According to HSE, Os on Al's site in alpha-Al2O3 in R-3c (net spin 1 μB at charge 0 and 0 μB at charge -1) (remark: such values missed their lab check) has a lattice relaxation energy in charge state 0, starting from the relaxed structure of charge state -1 of 1.14 eV, a mean number of phonons emitted (Huang–Rhys factor) on relaxing in charge state 0 from the charge -1 geometry of 15, an effective harmonic phonon energy of the q = 0 potential energy curve in the 0/-1 configuration coordinate diagram of 64 meV, a lattice relaxation energy in charge state -1, starting from the relaxed structure of charge state 0 of 1.10 eV, a mean number of phonons emitted (Huang–Rhys factor) on relaxing in charge state -1 from the charge 0 geometry of 15 and an effective harmonic phonon energy of the q = -1 potential energy curve in the 0/-1 configuration coordinate diagram of 62 meV.

According to DD-r2SCAN, a Fe substitutional on Si (Fe(Si)) in α-quartz silicon dioxide in P3_221 (net spin 5 μB at charge -1 and 4 μB at charge -2) (remark: such values missed their lab check) has a lattice relaxation energy in charge state -1, starting from the relaxed structure of charge state -2 of 1.32 eV, a mean number of phonons emitted (Huang–Rhys factor) on relaxing in charge state -1 from the charge -2 geometry of 27, an effective harmonic phonon energy of the q = -1 potential energy curve in the -1/-2 configuration coordinate diagram of 40 meV, a lattice relaxation energy in charge state -2, starting from the relaxed structure of charge state -1 of 1.25 eV, a mean number of phonons emitted (Huang–Rhys factor) on relaxing in charge state -2 from the charge -1 geometry of 28 and an effective harmonic phonon energy of the q = -2 potential energy curve in the -1/-2 configuration coordinate diagram of 36 meV.

At the HISS level, an Au substitutional on Ga (Au(Ga)) in monoclinic InGaZnO4 (indium gallium zinc oxide) in P2/m (with its cations ordered, net spin 1 μB at charge +1 and 0 μB at charge 0) (remark: such values missed their lab check) shows a lattice relaxation energy in charge state +1, starting from the relaxed structure of charge state 0 of 0.96 eV, a mean number of phonons emitted (Huang–Rhys factor) on relaxing in charge state +1 from the charge 0 geometry of 30, an effective harmonic phonon energy of the q = +1 potential energy curve in the +1/0 configuration coordinate diagram of 26 meV, a lattice relaxation energy in charge state 0, starting from the relaxed structure of charge state +1 of 1.03 eV, a mean number of phonons emitted (Huang–Rhys factor) on relaxing in charge state 0 from the charge +1 geometry of 28 and an effective harmonic phonon energy of the q = 0 potential energy curve in the +1/0 configuration coordinate diagram of 32 meV.

According to DD-r2SCAN, the H-vacancy pair (H(i)–Vac(Ga)) in wurtzite gallium(III) nitride in P6_3mc (net spin 1 μB at charge -1 and 0 μB at charge -2) (remark: such values missed their lab check) has a lattice relaxation energy in charge state -1, starting from the relaxed structure of charge state -2 of 0.60 eV, a mean number of phonons emitted (Huang–Rhys factor) on relaxing in charge state -1 from the charge -2 geometry of 14, an effective harmonic phonon energy of the q = -1 potential energy curve in the -1/-2 configuration coordinate diagram of 36 meV, a lattice relaxation energy in charge state -2, starting from the relaxed structure of charge state -1 of 0.69 eV, a mean number of phonons emitted (Huang–Rhys factor) on relaxing in charge state -2 from the charge -1 geometry of 16 and an effective harmonic phonon energy of the q = -2 potential energy curve in the -1/-2 configuration coordinate diagram of 39 meV.

According to HSE, O on C's site next to a vacancy of Si in 4H-SiC in P63mc (on the hexagonal site of C and the quasi-cubic site of Si, net spin 2 μB at charge 0 and 1 μB at charge -1) (remark: such values missed their lab check) has a lattice relaxation energy in charge state 0, starting from the relaxed structure of charge state -1 of 0.33 eV, a mean number of phonons emitted (Huang–Rhys factor) on relaxing in charge state 0 from the charge -1 geometry of 4.7, an effective harmonic phonon energy of the q = 0 potential energy curve in the 0/-1 configuration coordinate diagram of 61 meV, a lattice relaxation energy in charge state -1, starting from the relaxed structure of charge state 0 of 0.33 eV, a mean number of phonons emitted (Huang–Rhys factor) on relaxing in charge state -1 from the charge 0 geometry of 4.4 and an effective harmonic phonon energy of the q = -1 potential energy curve in the 0/-1 configuration coordinate diagram of 66 meV.

At the HSE level, Si on N's site next to a vacancy of N in beta-Si3N4 in P63/m (on the N site with 3 Si neighbours at a mean 1.73 Å and the N site with 3 Si neighbours at a mean 1.74 Å, net spin 0 μB at charge +2 and 1 μB at charge +1, in a metastable form at charge +2) (remark: such values missed their lab check) shows a lattice relaxation energy in charge state +2, starting from the relaxed structure of charge state +1 of 1.01 eV, a mean number of phonons emitted (Huang–Rhys factor) on relaxing in charge state +2 from the charge +1 geometry of 23, an effective harmonic phonon energy of the q = +2 potential energy curve in the +2/+1 configuration coordinate diagram of 37 meV, a lattice relaxation energy in charge state +1, starting from the relaxed structure of charge state +2 of 1.12 eV, a mean number of phonons emitted (Huang–Rhys factor) on relaxing in charge state +1 from the charge +2 geometry of 23 and an effective harmonic phonon energy of the q = +1 potential energy curve in the +2/+1 configuration coordinate diagram of 43 meV.

At the HISS level, the vacancy-B pair (Vac(Ge)–B(Si)) in zinc-blende Si0.5Ge0.5 (an ordered alloy, net spin 0 μB at charge -1 and 1 μB at charge -2) (remark: the same atoms are lower as another defect; the spin is unsure; a lower electronic state was found; the pair isn't bound at some charges; such values missed their lab check) shows a lattice relaxation energy in charge state -1, starting from the relaxed structure of charge state -2 of 0.21 eV, a mean number of phonons emitted (Huang–Rhys factor) on relaxing in charge state -1 from the charge -2 geometry of 17, an effective harmonic phonon energy of the q = -1 potential energy curve in the -1/-2 configuration coordinate diagram of 13 meV, a lattice relaxation energy in charge state -2, starting from the relaxed structure of charge state -1 of 0.24 eV, a mean number of phonons emitted (Huang–Rhys factor) on relaxing in charge state -2 from the charge -1 geometry of 21 and an effective harmonic phonon energy of the q = -2 potential energy curve in the -1/-2 configuration coordinate diagram of 11 meV.

According to DD-r2SCAN, a C substitutional on O (C(O)) in β-gallia in C2/m (on the O site with 3 Ga neighbours at a mean 1.87 Å, net spin 0 μB at charge +2 and 1 μB at charge +1, in a metastable form at charge +2) (remark: one charge is never the lowest (negative U); a lower electronic state was found; such values missed their lab check) has a lattice relaxation energy in charge state +2, starting from the relaxed structure of charge state +1 of 1.52 eV, a mean number of phonons emitted (Huang–Rhys factor) on relaxing in charge state +2 from the charge +1 geometry of 42, an effective harmonic phonon energy of the q = +2 potential energy curve in the +2/+1 configuration coordinate diagram of 32 meV, a lattice relaxation energy in charge state +1, starting from the relaxed structure of charge state +2 of 1.69 eV, a mean number of phonons emitted (Huang–Rhys factor) on relaxing in charge state +1 from the charge +2 geometry of 45 and an effective harmonic phonon energy of the q = +1 potential energy curve in the +2/+1 configuration coordinate diagram of 34 meV.

At the DD-r2SCAN level, interstitial B in monoclinic HfO2 in P21/c (net spin 0 μB at charge +1 and 1 μB at charge 0) (remark: one charge is never the lowest (negative U); from an extrapolated curve; such values missed their lab check) shows a lattice relaxation energy in charge state 0, starting from the relaxed structure of charge state +1 of 1.11 eV and a mean number of phonons emitted (Huang–Rhys factor) on relaxing in charge state 0 from the charge +1 geometry of 26.

According to HISS, a vacancy of In in bixbyite In2O3 in Ia-3 (on the In site with 6 O neighbours at a mean 2.19 Å, net spin 0 μB at charge -1 and 1 μB at charge -2, in a metastable form at charge -1) (remark: one charge is never the lowest (negative U); a lower electronic state was found; such values missed their lab check) has a lattice relaxation energy in charge state -1, starting from the relaxed structure of charge state -2 of 3.55 eV.

According to DD-RSH-CAM, a Cr substitutional on Mo (Cr(Mo)) in 2H-molybdenum(IV) selenide in P6_3/mmc (remark: unreliable, as a larger cell changes the relaxation energy greatly; this method missed its lab check on levels) has a lattice relaxation energy for hole capture by the -1 charge state of 0.07 eV.

According to HSE, a Zr substitutional on La (Zr(La)) in hexagonal lanthanum(III) oxide (net spin 0 μB at charge +1 and 1 μB at charge 0, in a metastable form at charge +1) (remark: from an extrapolated curve; such values missed their lab check) has a lattice relaxation energy in charge state 0, starting from the relaxed structure of charge state +1 of 0.98 eV and a mean number of phonons emitted (Huang–Rhys factor) on relaxing in charge state 0 from the charge +1 geometry of 30.

According to HISS, the H-Se pair (H(i)–Se(Si)) in diamond cubic elemental silicon (net spin 0 μB at charge +1 and 1 μB at charge 0) (remark: depends on the cell's size; such values missed their lab check) has a lattice relaxation energy in charge state +1, starting from the relaxed structure of charge state 0 of 0.03 eV, a mean number of phonons emitted (Huang–Rhys factor) on relaxing in charge state +1 from the charge 0 geometry of 1.2, an effective harmonic phonon energy of the q = +1 potential energy curve in the +1/0 configuration coordinate diagram of 26 meV, a lattice relaxation energy in charge state 0, starting from the relaxed structure of charge state +1 of 0.03 eV, a mean number of phonons emitted (Huang–Rhys factor) on relaxing in charge state 0 from the charge +1 geometry of 1.1 and an effective harmonic phonon energy of the q = 0 potential energy curve in the +1/0 configuration coordinate diagram of 24 meV.

At the HISS level, an O vacancy defect (Vac(O)) in monoclinic zirconium oxide in P2_1/c (on the O site with 4 Zr neighbours at a mean 2.21 Å, net spin 1 μB at charge +1 and 0 μB at charge 0, in a metastable form at charge +1) (remark: such values missed their lab check) shows a lattice relaxation energy in charge state +1, starting from the relaxed structure of charge state 0 of 0.96 eV, a mean number of phonons emitted (Huang–Rhys factor) on relaxing in charge state +1 from the charge 0 geometry of 22, an effective harmonic phonon energy of the q = +1 potential energy curve in the +1/0 configuration coordinate diagram of 36 meV, a lattice relaxation energy in charge state 0, starting from the relaxed structure of charge state +1 of 0.95 eV, a mean number of phonons emitted (Huang–Rhys factor) on relaxing in charge state 0 from the charge +1 geometry of 21 and an effective harmonic phonon energy of the q = 0 potential energy curve in the +1/0 configuration coordinate diagram of 37 meV.

According to DD-RSH-CAM, substitutional Ti (Ti(Ge)) in diamond-cubic germanium (remark: an unsure finite-size correction; a charge may not be stable; unreliable, as a larger cell changes the relaxation energy greatly; this method missed its lab check on levels) has a lattice relaxation energy for hole capture by the -1 charge state of 0.08 eV.

According to HISS, a N interstitial defect (N(i)) in wurtzite zinc(II) oxide (net spin 0 μB at charge +3 and 1 μB at charge +2) (remark: the same atoms are lower as another defect; one charge is never the lowest (negative U); such values missed their lab check) has a lattice relaxation energy in charge state +3, starting from the relaxed structure of charge state +2 of 1.61 eV, a mean number of phonons emitted (Huang–Rhys factor) on relaxing in charge state +3 from the charge +2 geometry of 60, an effective harmonic phonon energy of the q = +3 potential energy curve in the +3/+2 configuration coordinate diagram of 25 meV, a lattice relaxation energy in charge state +2, starting from the relaxed structure of charge state +3 of 1.68 eV, a mean number of phonons emitted (Huang–Rhys factor) on relaxing in charge state +2 from the charge +3 geometry of 63 and an effective harmonic phonon energy of the q = +2 potential energy curve in the +3/+2 configuration coordinate diagram of 24 meV.